Computed values

| crystal | space group | functional | remark | ΔHf [eV atom⁻¹] | observed |
|---|---|---|---|---|---|
| Zr3C | P6322 | GGA-PBEsol | - | -0.4 | - |
| PbO₂ | Fm-3m | HSE06+D3(BJ) | doubtful: it includes the strain energy of another functional's geometry | -0.7 | PbO2 (tetragonal, P42/mnm): formation enthalpy -277.4 kJ/mol (298 K) |
| Hf₄C₂AsSe | P-6m2 | GGA-PBEsol | - | -1.1 | - |
| AgCu₂Sn₄ | C2/m | HSE06 hybrid DFT | - | 0.1 | - |
| MgGeAl₂In₂S₈ | Cm | r2SCAN meta-GGA | - | -0.9 | - |
| Nb₃Ru₄Cu | I4/mmm | MS1 | doubtful: it includes the strain energy of another functional's geometry | -0.3 | - |
| C₃Si₅ | Pmm2 | PET-OMAD-S (machine-learned potential) | - | 0.5 | - |
| MgMn₂NbO₆ | P1 | vdW-DF-cx | doubtful: it includes the strain energy of another functional's geometry | -2.4 | - |
| Ni₄GeSi₃ | P4mm | WC | doubtful: it includes the strain energy of another functional's geometry | -0.4 | - |
| MoNi₅ | P-62m | SevenNet-l3i5 (machine-learned potential) | - | -0.1 | - |
| Cr₄ZrSe₈ | P-3m1 | GGA-PBEsol | - | -0.6 | - |
| Li₂AgTaSe₂S₂ | Fmm2 | PET-MAD-S 1.6 (machine-learned potential) | - | -1.0 | - |
| YRu₃AlP | P-6m2 | GGA-PBEsol | - | -0.6 | - |
| ScWO₄ | Cmmm | DFT-LDA | doubtful: it includes the strain energy of another functional's geometry | -3.0 | - |
| Ni₄CoSn | C2/m | SevenNet-0 (machine-learned potential) | - | -0.1 | - |
| AgIn2AsS4 | Pmn21 | r2SCAN meta-GGA | - | -0.3 | - |